Calculated properties

crystal  space group  method  absorption of a small sphere in water (400 to 700 nm) [μm²/μm³]  absorption of a small sphere in water (700 to 1350 nm) [μm²/μm³]
ScHfRhPt  F-43m  DFT-r2SCAN  25  5.9